Simulation summary

formula & space group & method & ρ_calc [g/cm^3] & density of states at the Fermi level [per eV per atom] \\
\hline
Dy₂ZrS₄ & Cmmm & DFT (PBEsol) & 5.87 & 0.42 \\